formula & symmetry & system & theory & remark & result \\
\hline
orthorhombic inverse perovskite Sr3SiO & - & self-trapped hole & r²SCAN+rVV10 & no self-trapped carrier was found & trapping energy 0.00 eV \\
zircon (ZrSiO4) & - & N_O–P_Si pair & HSE06 & N_O–P_Si(+6) may not be converged; N_O–P_Si(+5) may not be converged; the host may rearrange around N_O–P_Si(+5) & transition level above valence band (+6/+5) 0.43 eV; transition level below conduction band (+6/+5) 6.03 eV \\
monoclinic C6H5Cu2N5 & P2_1/c & O_N center, site multiplicity 4, Wyckoff letter e, coordinates 0.29 0.06 0.78 & r²SCAN+rVV10 with HSE06 band edges & further charges may be stable & unpaired electrons (charge +1) 0.00; unpaired electrons (charge 0) 1 \\
(110)-oriented orthorhombic lanthanum nickel silicide LaNiSi2 surface & Cmcm & terminated by La over Si & r2SCAN & - & outer atoms move out from slab middle (La) -0.11 Å \\
InAl3N4 & Cm & N on In's site, in equilibrium with the phases into which the crystal would decompose & r²SCAN with HSE06 band edges & - & formation energy with Fermi level at valence band top (charge +1) 4.34 eV; formation energy with Fermi level at valence band top (charge 0) 5.99 eV; formation energy with Fermi level at valence band top (charge -1) 8.26 eV; formation energy with Fermi level at valence band top (charge -2) 12.14 eV \\
Sn2H3CPO3Cl2 & P-1 & (001) surface, ending in Sn over Cl, from the bulk band edges & r²SCAN+rVV10 & - & ionization energy 6.2 eV \\
rhombohedral calcium cyanamide (CaCN2) & R-3m & H_i center & r²SCAN with HSE06 band edges & - & transition level above valence band (+1/-1) 2.64 eV; transition level below conduction band (+1/-1) 2.18 eV \\
monoclinic manganese platinum telluride MnPtTe4 & C2/m & - & r²SCAN+rVV10 & - & exfoliation energy 26.1 meV/Å²; exfoliation energy 121 meV/atom; layer ionisation energy 4.65 eV \\
YMn0.25Ti0.75O3 & Pnma & random alloy & r²SCAN+U & - & volume 12 Å³/atom \\
monoclinic strontium dialuminate (SrAl4O7) & C2/c & Sm_Sr center & r²SCAN with HSE06 band edges & further charges may be stable & unpaired electrons outside 4f shells (charge +1) 0.00; unpaired electrons outside 4f shells (charge 0) 1 \\
Y2O2(CN2) & P-3m1 & (10-10) surface, ending in half a plane of CN2 over YO & r2SCAN & - & outer atoms move out from slab middle (C) -0.26 Å \\
CaLaSn & I4/mmm & (101) surface, ending in half a plane of Ca over La & r2SCAN & - & work function 2.6 eV \\